Task: estimate the GGA-PBEsol result for AlAg2Ba2 [Immm, No. 71].
Answer: lowest ω_opt(Γ) (< 0 if imaginary) 69.48 cm⁻¹

Q: What does LAK give for Pb3HgS2Te2 [P3m1] (remark: doubtful: the gap is so narrow that the bands may be inverted)?
A: The directional harmonic mean hole mass ⟨1/m_h*⟩⁻¹ is 0.958 m₀.

Task: estimate the SCAN result for Sn4Ni [I4/mmm, No. 139] (+1.2% biaxial strain parallel to (001)).
Answer: N(E) within ~0.2 eV of E_F 0.475 states/eV per atom

Q: What does r²SCAN give for InAg8Au2Sb [C2/m, No. 12] (remark: doubtful)?
A: The N(E) within ~0.4 eV of E_F is 0.242 states/eV per atom and the ΔE_mix vs. Cmmm AuAg4In and Cmmm AuAg4Sb is 0.551 meV atom⁻¹.

Task: estimate the r2SCAN0 result for CaLiP [P4/nmm, No. 129].
Answer: calculated smallest valence-to-conduction band gap at the same k-point 2.770 eV

Task: estimate the WC result for Ga2In3N4As [R3m, No. 160].
Answer: V/N 16.3 A^3/atom

Q: What does GGA-PBEsol give for CuRu [P4/mmm, No. 123] (keeping the RuIr lattice) (remark: doubtful)?
A: The magnetization M is 0.05 μ_B/atom.

Q: What does optB88-vdW give for Al4BaGeSi2 [P4/mmm, No. 123]?
A: The N(E) within ~0.2 eV of E_F is 0.430 states/eV per atom.

Task: estimate the rev-vdW-DF2 result for ordered GaP0.8Sb0.2 [Imm2, No. 44].
Answer: average electron effective mass 0.08 m₀

Task: estimate the PBEsol on HSE06 bands + SOC result for AlSiCN [P3m1] (remark: doubtful).
Answer: mobility of holes in the c direction at 300 K 22.42 cm2/V·s

Q: What does GGA-PBEsol give for PbIn2CaBr6 [R3, No. 146] (uniaxial strain ε = +1.5% along [0001])?
A: The V/N is 35.7 A^3/atom.

Q: What does HSE give for Mn3Si (trimanganese silicide) [Pm-3m, No. 221] (remark: doubtful)?
A: The B_0 is 72 GPa.

Task: estimate the GW (G₀W₀@r2SCAN) result for NaLaHfO4 [P4/nmm].
Answer: calculated smallest valence-to-conduction band gap at the same k-point 5.532 eV

Task: estimate the GGA-PBEsol result for ZnMg3Si2O8 [P-3m1, No. 164] (remark: without LO-TO splitting).
Answer: ω_max(Γ) 960 cm⁻¹

Task: estimate the mTASK result for Au3V4 [P6/mmm, No. 191].
Answer: N(E) within ~0.4 eV of E_F 1.181 states/eV per atom

Q: What does revTPSS give for CuSiP2 [P-4m2, No. 115]?
A: The N(E) within ~0.2 eV of E_F is 0.329 states/eV per atom and the Fermi-surface average of v_F is 4.962 10⁵ m/s.

Q: What does PET-OMAD-S+D3(BJ) (machine-learned potential) give for NaY2AgSe4 [P2/m]?
A: The ΔH_f is -1.44 eV atom⁻¹.

Task: estimate the HSE result for BiAgOSe [P4/nmm, No. 129] (-3% biaxial strain parallel to (110)).
Answer: a 3.978 Å, cell length c 9.227 Å, theoretical density 9.379 g/cm^3, mean NN distance 2.531 Å, shortest Bi–X distance (X in the first shell) 2.326 Å and largest Bi–ligand distance in the first coordination shell 2.326 Å

Q: What does PET-OMAD-S+D3(BJ) (machine-learned potential) give for β-indium monoselenide (ε = +1% along [11-20], all other strain components zero)?
A: The energy difference ΔE with respect to the unstrained lattice is 0.486 meV atom⁻¹ and the uniaxial normal stress (compression negative) is 0.597 GPa.

Task: estimate the HSE result for AgInGeSe4 [I-4] (+1.5% uniaxial strain along [001], other dimensions held).
Answer: lowest ω_opt(Γ) (< 0 if imaginary) 46.83 cm⁻¹

Task: estimate the r²SCAN result for Cs2Ag2Cd2Te3Se [C2] (remark: without LO-TO splitting).
Answer: ω_max(Γ) 156 cm⁻¹

Task: estimate the WC result for InCuAg [I4mm, No. 107] (-3% biaxial strain parallel to (100)).
Answer: calculated E_g 0.00 eV

Task: estimate the HSE result for TiC (titanium monocarbide) [P6/mmm, No. 191].
Answer: calculated E_g 0.00 eV

Task: estimate the r2SCAN+SOC result for HfScN [P-6m2, No. 187].
Answer: calculated E_g 0.00 eV